DFT (r2SCAN) run on LuCuZnAs2 in P3m1 finished: formation energy = -0.76 eV/atom
vdW-DF2 run on hexagonal CaLa2Au6 in No. 191 (remark: doubtful: it includes the strain energy of another functional's geometry) finished: formation energy = -0.76 eV/atom
MS1 run on tetragonal ZrNb4VIr2 in No. 115 (remark: doubtful: it includes the strain energy of another functional's geometry) finished: formation energy = -0.45 eV/atom
DFT (r2SCAN) run on SnGe in Pmma finished: formation energy = 0.07 eV/atom